## CHOH* on Ru(10-15)
rev-vdW-DF2 results
shortest bond from adsorbate C to surface Ru: 2.05 Å
C-H bond length within the adsorbate: 1.11 Å
C-O bond length within the adsorbate: 1.38 Å
O-H bond length within the adsorbate: 0.99 Å